Simulation summary

When CuAgP2O4 (space group P1, no. 1) (using the CuAgAs2O4 cell parameters) is calculated with GGA-PBEsol, the computed band gap is 2.5 eV. We ran GGA-PBEsol on Zr6GaSi (space group P-6m2) and found that its volume is 20 Å³ per atom.